DFT results

Q: What does HSE06+SOC give for CB electrons in KSbO2 (space group C2/c, no. 15)?
A: The highest power factor over relaxation time (300 K) is 3.4 ×10¹⁰ W/(m K² s), the highest power factor over relaxation time (600 K) is 9.4 ×10¹⁰ W/(m K² s) and the highest power factor over relaxation time (900 K) is 17 ×10¹⁰ W/(m K² s).

Q: What does r²SCAN+SOC give for electrons in ZnAl10O16 (space group R3m)?
A: The highest power factor over relaxation time (300 K) is 2.6 ×10¹⁰ W/(m K² s), the highest power factor over relaxation time (600 K) is 7.3 ×10¹⁰ W/(m K² s) and the highest power factor over relaxation time (900 K) is 13 ×10¹⁰ W/(m K² s).

Task: estimate the r²SCAN+SOC result for electrons in Sb4Se3S3 (space group Pmc21) (remark: The undoped crystal's own electrons and holes change the coefficient by 10 μV/K or more up to 10¹⁸ per cm³ at 900 K, and the second set's often at heavier doping and lower temperature too. Those values hang on the gap, and on giving electrons and holes the same relaxation time. r2SCAN usually makes a gap too narrow. HSE06 gives these bands a gap of 1.40 eV).
Answer: highest power factor over relaxation time (300 K) 11 ×10¹⁰ W/(m K² s), highest power factor over relaxation time (600 K) 21 ×10¹⁰ W/(m K² s) and highest power factor over relaxation time (900 K) 27 ×10¹⁰ W/(m K² s)

Q: What does HSE06+SOC give for CB electrons in Zn4Se3S (space group P-43m, no. 215)?
A: The highest power factor over relaxation time (300 K) is 1.6 ×10¹⁰ W/(m K² s), the highest power factor over relaxation time (600 K) is 4.3 ×10¹⁰ W/(m K² s) and the highest power factor over relaxation time (900 K) is 7.7 ×10¹⁰ W/(m K² s).